Simulation summary

BiB3O3S3 in R3, temperature: 300, carriers: electrons, doping: 19 / phonons at Γ and the response to a field (r2SCAN+rVV10) / AMSET input static dielectric constant ε0 9.5 / effective energy of the polar optical phonons 29 meV